Calculated properties

Crystal  Symmetry  Method  Remark  Result
AuCuSn (001) surface  I4/mmm  RPBE  on (001), next to Au and Sn  RPBE energy barrier for dissociative chemisorption of O2(g) 0.50 eV; RPBE activation energy for O2* dissociation 0.59 eV; RPBE energy of the O2 dissociation transition state relative to the gas-phase molecule and clean surface 0.50 eV; dissociative chemisorption energy of O2 with fragments on neighbouring sites at the RPBE level -1.33 eV
Ag3Pd4 (017) surface  Immm  RPBE  on (017), next to Pd  RPBE energy barrier for dissociative chemisorption of O2(g) 0.07 eV; RPBE activation energy for O2* dissociation 0.53 eV; RPBE energy of the O2 dissociation transition state relative to the gas-phase molecule and clean surface 0.074 eV
BLaPtRh3 (0001) surface  P6/mmm  RPBE  on the LaPt2 side of (0001), with the saddle 1.93 eV below the gas  RPBE energy barrier for dissociative chemisorption of O2(g) 0.00 eV
AlAu3Pd4 (112) surface  C2/m  RPBE  on (112)  RPBE energy barrier for dissociative chemisorption of O2(g) 0.00 eV
Ge2Pt5 (100) surface  C2/c  RPBE  on (100), next to Ge and Pt  RPBE energy barrier for dissociative chemisorption of O2(g) 0.60 eV; dissociative chemisorption energy of O2 with fragments on neighbouring sites at the RPBE level -1.39 eV; RPBE energy of the O2 dissociation transition state relative to the gas-phase molecule and clean surface 0.59 eV
AsCu8 (301) surface  I4/mmm  RPBE  on (301), nearest to Cu  RPBE energy barrier for dissociative chemisorption of O2(g) 0.10 eV
Be2Pt3 (0001) surface  P-3m1  RPBE  on (0001), with the saddle 0.99 eV below the gas  RPBE energy barrier for dissociative chemisorption of O2(g) 0.00 eV